PBEsol ΔSCF on HSE06 geometries run on Al2O3 on GaN(0001), Al atom (bonded to 4 O at 1.75 to 1.89 Å; 2.4 Å from the defect's centre; 2.2 Å into the amorphous Al2O3 from the interface at the Ga face (0001) of GaN) at an O vacancy with added H (charge +1; 0.7 Å into the amorphous Al2O3 from the interface at the Ga face (0001) of GaN) in a stack (remark: atoms' shifts narrowly missed their lab check; one small model of the interface; the glass has partly ordered; the frozen core made Al's shifts 12% off in test molecules) finished: Al 2p BE shift (reference: mean peak position inside the amorphous Al2O3, defect absent) = 0.61 eV, Al 2p ΔBE (initial-state part, ref. mean BE inside a-Al2O3 without the defect) = 0.75 eV, final-state contribution to the Al 2p core-level shift relative to the mean line inside defect-free amorphous Al2O3 = -0.14 eV
PBEsol ΔSCF on r2SCAN geometries run on monoclinic hafnium oxide (P21/c), In incorporated on the Hf sublattice paired with Al incorporated on the Hf sublattice (In(Hf)–Al(Hf)), charge -2, atom: Al with 6 O at 1.85 to 2.12 Å, part of the defect (remark: such values missed their lab check, which had only other elements) finished: Al 2p BE shift referenced to the aluminum-on-hafnium defect with charge -1 = -0.38 eV